First-principles data

An O atom (bonded to 4 In at 2.10 to 2.21 Å) (the lower in coupling of 2 such) in In2O3 in the amorphous phase (undefected host, quenched structure no. 4) was studied in r2SCAN with semicore states (remark: such values missed their lab check; a learned potential made the glass), where its quadrupole coupling C_Q of ¹⁷O equals -1.93 MHz. An O atom (bonded to 1 Ga and 3 Zn; 3.59 Å from the defect) at interstitial H (charge -1; as H on metal; nearest metals Ga at 1.6 Å, Zn at 2.0 Å, Ga at 2.7 Å, Ga at 2.8 Å and Zn at 3.0 Å) in amorphous InGaZnO4 quenched at 3 K/ps was studied in r²SCAN (remark: such values missed their lab check; a learned potential made the glass; usually not the lowest form at this charge), where its quadrupole coupling C_Q of ¹⁷O equals 3.28 MHz and its field-gradient asymmetry η equals 0.75. An O atom (bonded to 3 In and 1 Zn; 3.53 Å from the defect) at an O vacancy (charge 0; the missing O was bonded to 3 In and 1 Ga; nearest metals In at 2.1 Å, In at 2.1 Å, Ga at 2.2 Å, In at 2.4 Å and In at 2.6 Å) in In-Ga-Zn oxide (amorphous, 3:1:1 metal atomic ratio) was studied in r²SCAN (remark: such values missed their lab check; a learned potential made the glass; it may ionize in a larger cell), where its quadrupole coupling C_Q of ¹⁷O equals 2.53 MHz and its field-gradient asymmetry η equals 0.73. An O atom (bonded to 2 Ga and 2 Zn; 3.09 Å from the defect) at an O vacancy holding one H (charge -1; as H on metal; the missing O was bonded to 1 In and 2 Zn; nearest metals Zn at 1.6 Å, Zn at 1.9 Å, In at 2.0 Å, Zn at 3.0 Å and Zn at 3.1 Å) in amorphous In-Ga-Zn oxide (In:Ga:Zn = 1:1:2) was studied in LAK on r2SCAN geometries (remark: such values missed their lab check; a learned potential made the glass; it may ionize in a larger cell; metals trap two of the electrons, and in HSE06 such forms are almost never as stable as charge +1), where its quadrupole coupling C_Q of ¹⁷O equals 2.67 MHz. An O atom (bonded to 2 In, 1 Ga and 1 Zn; to 1 In, 1 Ga and 1 Zn without the defect; 3.24 Å from the defect) at interstitial H (charge -1; as a hydroxyl; nearest metals Ga at 2.4 Å, In at 2.6 Å, In at 2.7 Å, In at 3.2 Å and In at 3.2 Å) in In-Ga-Zn oxide (amorphous, 2:2:1 metal atomic ratio) was studied in HSE06 on r2SCAN geometries (remark: such values missed their lab check; a learned potential made the glass; metals trap two of the electrons, and in HSE06 such forms are almost never as stable as charge +1; includes a lasting rearrangement of the glass), where its quadrupole coupling C_Q of ¹⁷O equals 2.90 MHz. An O atom (bonded to 2 In and 2 Zn at 1.97 to 2.22 Å) in amorphous InZnO_x (In/Zn = 1/1) (undefected host, quenched structure no. 2) was studied in r2SCAN with semicore states (remark: such values missed their lab check; a learned potential made the glass), where its quadrupole coupling C_Q of ¹⁷O equals -1.58 MHz. Within r²SCAN, an O atom (bonded to 5 Zn at 1.91 to 2.47 Å) in amorphous InZnO_x (In/Zn = 1/3) (undefected host, quenched structure no. 3) (remark: such values missed their lab check; a learned potential made the glass) is found to have a quadrupole coupling C_Q of ¹⁷O of -4.02 MHz and a field-gradient asymmetry η of 0.88. Within LAK on r2SCAN geometries, an O atom (bonded to 2 In and 1 Ga; 3.73 Å from the defect) at an O vacancy holding one H (charge -1; as H on metal; the missing O was bonded to 3 In and 1 Ga; nearest metals Ga at 1.7 Å, In at 1.8 Å, In at 2.5 Å, Ga at 3.6 Å and Ga at 3.7 Å) in amorphous In-Ga oxide (In:Ga = 1:1) (remark: such values missed their lab check; a learned potential made the glass; metals trap two of the electrons, and in HSE06 such forms are almost never as stable as charge +1) is found to have a quadrupole coupling C_Q of ¹⁷O of 3.62 MHz.